First-principles data

With r2SCAN, we obtain for a Ga dangling bond (backed by three As) with added H near the interface of Al2O3 on In0.5Ga0.5As(110) (0.8 Å into the In0.5Ga0.5As from interface 2, lower (110) face of In0.5Ga0.5As against Al2O3) (remark: one site in one model; a lower structure may be missing; not checked against measurements) a defect passivation energy with a reservoir of H2 molecules and a mid-gap Fermi level in In0.5Ga0.5As (negative for an exothermic reaction) of 0.06 eV.
Calculations on RuO4 (g) + 4 HCOOH (g) = Ru (s) + 4 CO2 (g) + 4 H2O (g) with rev-vdW-DF2 (remark: this method missed its lab check, putting depositions too far uphill) yield a ΔEel for the reaction of -6.34 eV, a ΔG_rxn (200 °C, each gas at 1 bar) of -8.24 eV, a ΔG_rxn (300 °C, each gas at 1 bar) of -8.62 eV and a ΔG_rxn (400 °C, each gas at 1 bar) of -9.01 eV.
With r2SCAN, we obtain for a free-standing 0.86 nm diameter [111] nanowire of Mo [Im-3m] (10 atoms per repeat, 300 K, current along the wire, by projection on atomic spheres) (remark: magnetic here, unlike the bulk, perhaps spuriously; functionals differ widely on its moments; another spin state competes; the k-mesh may miscount a channel) a fraction of the ballistic conductance carried by undercoordinated atoms of 92.0 %.
With r2SCAN+rVV10, we obtain for bis(ethylcyclopentadienyl)ruthenium adsorbed on bare WC(0001), ending in W (in-plane cell area 0.88 nm²) (remark: crowded by its periodic images; the adsorbed molecule has a nearly broken bond) a minimum interatomic distance between Ru of the adsorbed molecule and W of the substrate surface of 2.64 Å, a minimum interatomic distance between C of the adsorbed molecule and W of the substrate surface of 2.20 Å, a maximum fractional increase in the molecule's Ru-C bond length upon adsorption of 48 % and a Q_Bader(adsorbate) of -2.18 e.
Calculations on a Sc_Zn center in ZnInGaO4 [R3m] (ordered cell, defect charge +1, defect density 1e20 cm⁻³, scattering by free carriers not included) with HSE06 (partly with r2SCAN force constants) + T-matrix and Boltzmann transport (remark: the same calculation in r2SCAN missed its lab check on dopants that give free carriers; the defect's scattering is probably a little low; the real, disordered material conducts heat much less well) yield a mode-averaged phonon-defect scattering rate at ν = 0.5 THz of 0.0028 ns⁻¹, a mode-averaged phonon-defect scattering rate at ν = 1 THz of 0.033 ns⁻¹, a mode-averaged phonon-defect scattering rate at ν = 1.5 THz of 0.17 ns⁻¹, a mode-averaged phonon-defect scattering rate at ν = 2 THz of 0.76 ns⁻¹, a mode-averaged phonon-defect scattering rate at ν = 3 THz of 22 ns⁻¹ and a mode-averaged phonon-defect scattering rate at ν = 4 THz of 14 ns⁻¹.
With ωB97M(2) with measured sublimation enthalpies and rev-vdW-DF2's formation energy of the solid, we obtain for the reaction 1/2 Co2(CO)8(g) + Si2H6(g) → CoSi2(s) + 4 CO(g) + 3 H2(g) (remark: the same calculation in ωB97M-V missed its lab check) a 298 K reaction enthalpy of 2.24 eV.
Calculations on a Tl_Si center in diamond cubic Si (charge 0, spin 1/2, about C3v symmetry, nucleus: Si with 4 Si at 2.35 to 2.36 Å, 6.14 Å from the atom with the most spin, mean of 3 alike) with DD-PBE0 on HSE06 geometries (remark: probably depends on the cell's size; the isotropic part lacks core polarization) yield an isotropic HFCC of ²⁹Si of -2.88 MHz and a ²⁹Si anisotropic hyperfine parameter b (with A∥ = a + 2b) of -3.29 MHz.
With r2SCAN+rVV10, we obtain for wurtzite AlN with Sc on 16.7% of the cation sites (stress-free, one quasi-random Al40Sc8N48 cell) a unit-cell volume per cation site of 21.88 Å^3, a lattice parameter ratio c/a of 1.571 and a mean wurtzite internal parameter u of 0.3872.
With HSE06 ΔSCF on r2SCAN+rVV10 geometries, we obtain for an S atom (in a molecule with no bond to the surface; bonded to 3 O and C) of intact adsorbed MeSO3H on amorphous SiO2 with 4.1 Si-CH3 per nm² (coverage 0.69 per nm²) (remark: not checked against measurements; one small patch, and a learned potential made the glass) a S 2p3/2 core-level shift relative to S bonded to 3 O and C in gas-phase MeSO3H of -1.62 eV.
With r2SCAN+rVV10//rev-vdW-DF2, we obtain for the reaction RuF5* → RuF4* + F* on Ru/Si-terminated CsCl-type RuSi(110) (remark: the same calculation in rev-vdW-DF2 missed its lab check) an activation energy from the adsorbed reactant of 0.78 eV and an ETS relative to the gas-phase reactant of -3.76 eV.
With r2SCAN+rVV10, we obtain for the reaction O-H* + SiH2(NEt2)2 → O-SiH2(NEt2)* + HNEt2 (first ligand exchange) on hydroxylated monoclinic HfO2(-111), with 2.3 terminal OH and 2.3 bridging OH per nm² (1.31 nm² cell) (remark: the reference surface relaxed to a lower form) a r(Si-O), bond formed, in the product geometry of 1.67 Å.
With RPBE//rev-vdW-DF2, we obtain for the reaction TaCp(CO)4* → Ta(CO)4* + (Cp)* on Al-terminated Al3Ta(110) (remark: the reactant is unbound in this method, so this means little) an activation energy from the adsorbed reactant of 0.57 eV.
Calculations on the gas-phase reaction ZnMe(NSi2H6) → ZnMe + NSi2H6 (NSi2H6: disilylamido) with ωB97M(2)//PBE0-D3(BJ) (remark: not checked against measurements) yield a bond dissociation enthalpy, ΔH_298 of 409.4 kJ mol⁻¹.
Calculations on O-vacancy defect near the interface of an amorphous SiO2 film on amorphous InGaZnO4 (model #2) (1.2 Å into the amorphous InGaZnO4 from interface 1, total charge +2, reaction: H in the O vacancy + H on a nearby anion → the vacancy + H2) with HISS (remark: one path at one site in one model; not checked against measurements) yield a reverse activation energy of 0.19 eV.
Calculations on an O vacancy with added NH near the interface of amorphous HfO2 on amorphous In2O3 (1.3 Å into the amorphous In2O3 from interface 1) with TASK (remark: one site in one model; the passivant doesn't stay bonded at the defect; includes a wider rearrangement of the stack; the same calculation in HSE06 missed its lab check) yield an Et − Ev (+4/0), a-In2O3 of 1.00 eV.
With DD-r2SCAN, we obtain for a Si_i center in beta-Si3N4 (spin-polarized, total moment 1 μB at charge state -3 and 0 μB at charge state -4, not the lowest-energy structure but a metastable one at charge state -3) (remark: an unsure charge correction; such values missed their lab check) a PL band width W(0 K) for hole capture by the -4 state of 0.61 eV.
With HSE06 on r2SCAN+rVV10 geometries, we obtain for an isolated slab with 6 metal-atom layers built from bulk P21/c ZrO2 in the (001) orientation (1 O replaced by NH on each surface per 27 Å² cell) (remark: not checked against measurements) a surface energy per unit area (mean of both faces, relative to the crystal and free NH3 and H2O at 0 K) of 2.13 J m-2, an energy above the monoclinic bulk (space group P21/c), with NH3 and H2O referenced to the free molecules at 0 K of 595.8 meV per cation and a surface functionalization energy per O replaced by NH (from the bare film, reactant NH3, byproduct H2O, negative if downhill) of 1.102 eV.
With LAK on r2SCAN geometries, we obtain for an O atom (bonded to 3 In and 1 Zn; 2.80 Å from the defect) at an O vacancy holding one H (charge +1; as H on metal; the missing O was bonded to 1 In and 2 Zn; nearest metals In at 1.8 Å, Zn at 2.1 Å, Zn at 2.7 Å, In at 3.6 Å and In at 3.6 Å) in amorphous In-Zn oxide (In:Zn = 5:1) (remark: such values missed their lab check; a learned potential made the glass) a ¹⁷O quadrupole coupling constant (C_Q) of -1.80 MHz.
Calculations on the isolated neutral Sb–Hf diatomic system (lowest-energy state found, with respect to the isolated atoms) with scalar-relativistic CCSD(T) (remark: not checked against measurements; lacks spin-orbit coupling, which matters here) yield an interaction energy at a separation of 1.8 Å of 9.154 eV, an interaction energy at a separation of 2 Å of 1.940 eV, an interaction energy at a separation of 2.2 Å of -1.315 eV and an interaction energy at a separation of 2.4 Å of -2.445 eV.
With r2SCAN+rVV10, we obtain for cubic rocksalt (B1) AlN with zinc and tantalum substituting 4.17% and 2.08% of the cations, respectively (cell and ions relaxed to zero stress, single Al45Zn2TaN48 SQS cell) an average effective coordination number of N of 5.9 and an average length of bonds to N of 2.027 Å.
Calculations on the isolated neutral Cr–Tl diatomic system (lowest-energy state found, with respect to the isolated atoms) with scalar-relativistic MP2 (remark: not checked against measurements; lacks spin-orbit coupling, which matters here) yield an interaction energy at a separation of 1 Å of 180.9 eV, an interaction energy at a separation of 1.1 Å of 119.5 eV, an interaction energy at a separation of 1.2 Å of 80.76 eV, an interaction energy at a separation of 1.3 Å of 54.46 eV, an interaction energy at a separation of 1.4 Å of 36.70 eV and an interaction energy at a separation of 1.6 Å of 16.68 eV.
With RPBE//r2SCAN+rVV10, we obtain for the reaction Ti* + 4 F* + 2 Hacac(g) → Ti vacancy + TiF2(acac)2(g) + 2 HF(g) at a top Ti atom (originally bonded to 4 O and 2 F) on fluorinated anatase TiO2(101), with 10.3 F per nm² (1.16 nm² cell) (remark: r2SCAN+rVV10 missed its lab check on which materials etch) an overall reaction energy per atom removed of 1.88 eV.
Calculations on NH3* + O* → NH2* + OH* on Co(0001) with rev-vdW-DF2 (remark: this method missed its lab check; a lower minimum lies just before the saddle) yield a reaction barrier referenced to the separately adsorbed reactants of 0.91 eV.
Calculations on the dissociation of adsorbed CH3CHC(O)CHCCC into adsorbed CH2CHC(O)CHCCC and H on Ir(211) with harmonic transition-state theory on RPBE//rev-vdW-DF2 yield a lg(k_fwd/s⁻¹) at 200 °C of 5.7, a lg(k_fwd/s⁻¹) at 300 °C of 6.9, a lg(k_fwd/s⁻¹) at 400 °C of 7.8 and a 300 °C reverse rate constant per site at unit coverages, log10(k/s⁻¹) of 3.9.
Calculations on gaseous BMe2(OCH2CF3)⁺ (doublet, cation of: dimethyl(2,2,2-trifluoroethoxy)borane) with ωB97X-D3(BJ) yield a highest Hirshfeld spin population among the methyl ligands of 0.45 and a Hirshfeld spin population on the 2,2,2-trifluoroethoxo ligand of 0.13.
With LAK, we obtain for PdGa5 [I4/mcm] (cell and coordinates from the r²SCAN meta-GGA) a product of bulk resistivity and electron mean free path for current along a, with constant mean free path of 34.2 ×10⁻¹⁶ Ω m², a ρ₀λ product along c (constant mean free path approximation) of 11.4 ×10⁻¹⁶ Ω m² and a product of bulk resistivity and electron mean free path ρ0λ (constant λ, conductivity averaged over directions) of 20.5 ×10⁻¹⁶ Ω m².
With RPBE//r2SCAN+rVV10, we obtain for the etch step *AuCl + *Cl → AuCl2(g) (the Au is an adatom, and takes Cl from the terrace) on Au(111) whose terrace holds 3.4 Cl atoms per nm² (1.16 nm² slab cell) (remark: not checked against measurements; the saddle may be that of another motion) an activation barrier of 0.07 eV and a reverse reaction barrier with the products still adsorbed of 0.84 eV.
Calculations on the reaction C4H10O3P* + H2O → BuPO3H2 + OH* at a full inhibitor layer of butylphosphonic acid (bound by BuPO3H2 + OH* → PC4H10O3* + H2O; 5.4 per nm²) on a-Al2O3 with a surface OH coverage of 7.2 per nm² (in-plane cell area 1.11 nm²) with rev-vdW-DF2//r2SCAN+rVV10 (remark: r2SCAN+rVV10 missed its lab check on layers' densities and losses; one patch of a glass that a learned potential made; other bonds change too; the reference surface relaxed to a lower form; the slab has a lower form) yield a reaction energy from the separated reactants to the separated products of 1.26 eV.
With scalar-relativistic ωB97M-V, we obtain for an isolated pair of neutral Cu and Br atoms (lowest electronic state found, relative to the separate atoms) (remark: not checked against measurements) an interaction energy at a separation of 0.25 Å of 10331.7 eV, an interaction energy at a separation of 0.3 Å of 6815.8 eV, an interaction energy at a separation of 0.35 Å of 4495.4 eV, an interaction energy at a separation of 0.4 Å of 3090.1 eV, an interaction energy at a separation of 0.45 Å of 2215.1 eV and an interaction energy at a separation of 0.5 Å of 1618.7 eV.
Calculations on an O atom (neighbours In at 2.04 Å (which has 5 O), In at 2.08 Å (5 O), In at 2.15 Å (6 O)) in amorphous In-Ga-Zn oxide (In:Ga:Zn = 4:2:3) (defect-free, quenched sample 3, rearranged to a lower form, 1 eV broadening, energy scale calibrated to ZnO's measured peak) with LAK with a full core hole on r2SCAN geometries (remark: such values missed their lab check; a learned potential made the glass) yield an O K-edge onset energy (σ = 0.25 Mb) of 531.26 eV, a center of gravity of the O K-edge absorption from 528 to 548 eV of 538.03 eV, a position of the 1st of 2 absorption peaks at the O K edge of 533.4 eV and an O K-edge NEXAFS peak energy (2nd peak out of 2) of 539.2 eV.
With r2SCAN+rVV10, we obtain for the reaction H* + H* → H2(g) (recombinative desorption) at the two atoms of one dimer (Si-H and Si-H) on Si0.25Ge0.75(001)-2×1 with H surface coverage, in-plane lattice constant fixed to that of Si (ε = −3.0%) (in-plane supercell area 2.36 nm²) (remark: not checked against measurements; one random arrangement of the alloy) a ΔE to the non-interacting products (reaction energy) of 2.17 eV, a pre-desorption reaction energy (to adsorbed products) of 2.12 eV and a desorption energy of the volatile product of 0.05 eV.